- tricopper germanide(100) surface (I4/mmm, No. 139), 14.7 Å thick layer: r²SCAN mean nearest-neighbour distance 2.535 Å, film thickness (nucleus to nucleus) 13.04 Å, separation of the closest pair of atoms 2.470 Å
- Bi2AsS (R-3m), (11-20) surface, 4.0 Å film: r²SCAN mean nearest-neighbour distance 2.735 Å, film thickness (nucleus to nucleus) 2.346 Å, separation of the closest pair of atoms 2.728 Å
- CsCo2P2(100) surface (I4/mmm, No. 139), 3.6 Å thick layer: r²SCAN mean nearest-neighbour distance 2.399 Å, film thickness (nucleus to nucleus) 2.572 Å, separation of the closest pair of atoms 2.081 Å
- PdSnSe4 (C2/m, No. 12), isolated sheet, 1 ML: HSE06+D3 mean nearest-neighbour distance 2.537 Å, thickness between the outermost atoms 2.999 Å, cell length a 3.744 Å, cell parameter along the b axis 6.430 Å
- HfIrGe(10-10) surface (P6_3mc, No. 186), 11.0 Å thick layer: r²SCAN mean nearest-neighbour distance 2.565 Å, film thickness (nucleus to nucleus) 9.776 Å, separation of the closest pair of atoms 2.408 Å
- Sr3Al2Ge2, (010) slab, about 7 Å thick, with gallium in place of the outermost aluminum: PBEsol mean nearest-neighbour distance 2.833 Å, thickness between the outermost atoms 5.168 Å, distance from a substituted site to the nearest host atom in the film 2.483 Å
- ZrCd3(111) surface (Pm-3m, No. 221), 12.5 Å thick layer: r²SCAN mean nearest-neighbour distance 3.043 Å, film thickness (nucleus to nucleus) 10.13 Å, separation of the closest pair of atoms 3.012 Å
- Cd2HgTe3 (Imm2), (100) surface, 9.2 Å film: HSE06 mean nearest-neighbour distance 2.784 Å, film thickness (nucleus to nucleus) 7.448 Å, separation of the closest pair of atoms 2.777 Å
- Pt5Pd3 (P4/mmm), (110) surface, 3.9 Å film: r²SCAN mean nearest-neighbour distance 2.688 Å, film thickness (nucleus to nucleus) 2.025 Å, separation of the closest pair of atoms 2.619 Å
- MnCu3Al6(11-20) surface (P3m1, No. 156), 4.1 Å thick layer: r²SCAN mean nearest-neighbour distance 2.474 Å, film thickness (nucleus to nucleus) 2.497 Å, separation of the closest pair of atoms 2.436 Å
- NaLiZnSe2(110) surface (C2/m, No. 12), 3.8 Å thick layer: HSE06 mean nearest-neighbour distance 2.491 Å, film thickness (nucleus to nucleus) 3.413 Å, separation of the closest pair of atoms 2.357 Å
- Hf2TaC2N (P3m1), (11-20) surface, 8.0 Å film: r²SCAN mean nearest-neighbour distance 2.150 Å, film thickness (nucleus to nucleus) 6.449 Å, separation of the closest pair of atoms 2.045 Å
- Mn2FeGe(110) surface (F-43m, No. 216), 10.0 Å thick layer: PBEsol (remark: doubtful) mean nearest-neighbour distance 2.390 Å, film thickness (nucleus to nucleus) 8.273 Å, separation of the closest pair of atoms 2.344 Å
- PdCd (P4/mmm), (110) surface, 4.2 Å film: r²SCAN mean nearest-neighbour distance 2.778 Å, film thickness (nucleus to nucleus) 2.491 Å, separation of the closest pair of atoms 2.756 Å
- Rh4Cu (I4/m), (110) surface, 8.4 Å film: r²SCAN mean nearest-neighbour distance 2.547 Å, film thickness (nucleus to nucleus) 7.214 Å, separation of the closest pair of atoms 2.520 Å
- BaPdZn2 (Cmcm), (001) surface, 11.3 Å film: r²SCAN mean nearest-neighbour distance 2.701 Å, film thickness (nucleus to nucleus) 10.05 Å, separation of the closest pair of atoms 2.510 Å
- AlB2As3 (I-4m2), (100) surface, 3.5 Å film: r²SCAN mean nearest-neighbour distance 2.057 Å, film thickness (nucleus to nucleus) 5.026 Å, separation of the closest pair of atoms 1.957 Å
- marcasite ferrous disulfide(100) surface (Pnnm, No. 58), 4.4 Å thick layer: r²SCAN mean nearest-neighbour distance 2.119 Å, film thickness (nucleus to nucleus) 3.873 Å, separation of the closest pair of atoms 2.098 Å
- Cu2SnTe3 (Imm2), (010) surface, 19.3 Å film: r²SCAN mean nearest-neighbour distance 2.586 Å, film thickness (nucleus to nucleus) 17.81 Å, separation of the closest pair of atoms 2.516 Å
- gallium monosulfide(100) surface (Pnnm, No. 58), 10.4 Å thick layer: r²SCAN mean nearest-neighbour distance 2.342 Å, film thickness (nucleus to nucleus) 8.047 Å, separation of the closest pair of atoms 2.313 Å
- Pd2InSb (P21/c), (010) surface, 9.4 Å film: r²SCAN mean nearest-neighbour distance 2.666 Å, film thickness (nucleus to nucleus) 8.822 Å, separation of the closest pair of atoms 2.635 Å
- Hf2Ti2VSe10 (C2/m, No. 12), isolated sheet, 1 ML: r²SCAN+D3(BJ) mean nearest-neighbour distance 2.571 Å, thickness between the outermost atoms 3.184 Å, cell length a 3.598 Å, cell parameter along the b axis 31.16 Å
- HfTiCoIn (P4mm), (110) surface, 4.2 Å film: PBEsol mean nearest-neighbour distance 2.528 Å, film thickness (nucleus to nucleus) 2.237 Å, separation of the closest pair of atoms 2.288 Å
- Sc2Zr2N3, (001) film, about 11 Å thick (on the ordered crystal's own axes), with Hf for the outermost Zr: PBEsol mean nearest-neighbour distance 2.139 Å, thickness between the outermost atoms 9.125 Å, distance from a substituted site to the nearest host atom in the film 2.043 Å
- La5AgZn4, (110) slab, about 8 Å thick, with gold in place of the outermost silver: PBEsol mean nearest-neighbour distance 3.114 Å, thickness between the outermost atoms 5.262 Å, distance from a substituted site to the nearest host atom in the film 3.024 Å
- Sr3Au2Ge2 (C2/m), (001) surface, 21.7 Å film: r²SCAN mean nearest-neighbour distance 2.842 Å, film thickness (nucleus to nucleus) 20.10 Å, separation of the closest pair of atoms 2.478 Å
- Sr2PtZn (P21/m), (010) surface, 8.8 Å film: r²SCAN mean nearest-neighbour distance 2.762 Å, film thickness (nucleus to nucleus) 6.815 Å, separation of the closest pair of atoms 2.458 Å
- Ga2Al2NP3(010) surface (Cm, No. 8), 3.7 Å thick layer: HSE06 mean nearest-neighbour distance 2.050 Å, film thickness (nucleus to nucleus) 2.989 Å, separation of the closest pair of atoms 1.788 Å
- Ag2AuGaF6 (C2/m), (010) surface, 4.3 Å film: HSE06 mean nearest-neighbour distance 1.983 Å, film thickness (nucleus to nucleus) 2.877 Å, separation of the closest pair of atoms 1.888 Å
- AuCuF6(010) surface (P2_1/c, No. 14), 13.8 Å thick layer: PBEsol mean nearest-neighbour distance 1.903 Å, film thickness (nucleus to nucleus) 13.54 Å, separation of the closest pair of atoms 1.729 Å
- SrAu6Si(10-10) surface (R-3m, No. 166), 9.7 Å thick layer: r²SCAN mean nearest-neighbour distance 2.574 Å, film thickness (nucleus to nucleus) 8.633 Å, separation of the closest pair of atoms 2.419 Å
- niobium diarsenide(100) surface (C2/m, No. 12), 4.1 Å thick layer: r²SCAN mean nearest-neighbour distance 2.554 Å, film thickness (nucleus to nucleus) 3.277 Å, separation of the closest pair of atoms 2.526 Å